NbBSe [R-3m], +1.5% uniaxial deformation along [1-100] by rVV10 → lowest optical phonon at the zone centre (negative if imaginary) 96.30 cm⁻¹
MgCdSi2P4 [I-4] by DFT-PBEsol → formation energy -0.31 eV/atom